natively oxidized Cu (modeled by Cu2O(100), 5.6 μ-OH/nm²) vs amorphous SiO2 (4.1 OH/nm²), initial uptake of methoxo(methyl)bis(methylcyclopentadienyl)hafnium with no inhibitor, precursor supplied at 10 Pa / transition-state theory on rev-vdW-DF2//r²SCAN+rVV10 (no better than guessing on published processes) (remark: this method missed its lab check on sticking probabilities; first steps on ideal surfaces, not a film's selectivity; one patch of a glass that a learned potential made; the reference surface relaxed to a lower form; the slab has a lower form; this approach missed its lab check on selectivity) / log10 of the uptake rate on oxidised Cu over that on SiO2 (150 °C): -5.5 / log10 of the uptake rate on oxidised Cu over that on SiO2 (250 °C): -5.2 / log10 of the uptake rate on oxidised Cu over that on SiO2 (350 °C): -4.5